- ZrSn<sub>3</sub>Se<sub>8</sub> [P-3m1]: LDA theoretical band gap 0.19 eV
- zinc-blende GaBi: MS2 theoretical band gap 0.00 eV
- Zr<sub>2</sub>S<sub>3</sub>Se, nanosheet: HSE06 theoretical band gap 1.58 eV
- α-GeTe [R3m]: PBEsol theoretical band gap 0.53 eV [experiment: optical gap 0.8 eV (crystalline, approximate absorption edge, probably Burstein-shifted above the true gap)]